DFT results

We ran r2SCAN on tetragonal Rh1 Ru1 Ta2 (space group No. 139) and found that its ε<sub>1</sub> at 633 nm is 12 and its dielectric loss factor ε″ at 633 nm wavelength is 25. We ran r2SCAN on tetragonal Ag2 La1 Mg4 (space group No. 136) and found that its ε<sub>1</sub> at 633 nm is -16 and its dielectric loss factor ε″ at 633 nm wavelength is 21. We ran r2SCAN on tetragonal Al2 Cu2 Sc1 (space group No. 139) and found that its ε<sub>1</sub> at 633 nm is -3.7 and its dielectric loss factor ε″ at 633 nm wavelength is 8.0. When ScPd8Ga2 (space group C2/m) is calculated with r2SCAN, the ε<sub>1</sub> at 633 nm is -4.6 and the dielectric loss factor ε″ at 633 nm wavelength is 19. When orthorhombic In2 Pd5 Pt1 (space group No. 55) is calculated with r2SCAN, the ε<sub>1</sub> at 633 nm is -12 and the dielectric loss factor ε″ at 633 nm wavelength is 31. When trigonal Ga2 Ge2 Mg1 (space group No. 164) is calculated with r2SCAN, the ε<sub>1</sub> at 633 nm is 24 and the dielectric loss factor ε″ at 633 nm wavelength is 25. When VMo2Cr (space group Fm-3m) is calculated with r2SCAN, the ε<sub>1</sub> at 633 nm is 2.3 and the dielectric loss factor ε″ at 633 nm wavelength is 33. We ran r2SCAN on Ag2AuGa8 (space group C2/m) and found that its ε<sub>1</sub> at 633 nm is -24 and its dielectric loss factor ε″ at 633 nm wavelength is 29. We ran r2SCAN on orthorhombic Cu4 Ni3 Y2 (space group No. 69) and found that its ε<sub>1</sub> at 633 nm is -6.0 and its dielectric loss factor ε″ at 633 nm wavelength is 15. When CaAgSb2 (space group P4/nmm) is calculated with r2SCAN+rVV10, the ε<sub>1</sub> at 633 nm is -7.3 and the dielectric loss factor ε″ at 633 nm wavelength is 3.9. When rhombohedral Al1 Co3 Ge3 Ni1 (space group No. 146) is calculated with r2SCAN, the ε<sub>1</sub> at 633 nm is 8.6 and the dielectric loss factor ε″ at 633 nm wavelength is 25. When monoclinic Ca3 Pd4 Sn2 (space group No. 12) is calculated with r2SCAN, the ε<sub>1</sub> at 633 nm is -6.2 and the dielectric loss factor ε″ at 633 nm wavelength is 9.0.